DFT results

a shorted capacitor of tetragonal (P4mm) PbZr0.5Ti0.5O3 (001) between V(001) electrodes, 16 cation planes thick, ending in (Zr,Ti)O2 below and PbO above, ordered alloy, bcc V strained to fit the film, single domain, polarized toward the top interface, at the interface that the polarization points away from by r²SCAN+rVV10 (remark: not checked against measurements; the electrode is strained by up to 5.3%) -> 2D density of Zr(film)···V(electrode) close contacts 15.7 per nm², shortest Zr(film)–V(electrode) distance 3.02 Å, average contact length d_avg from zirconium in the film to vanadium in the electrode 3.27 Å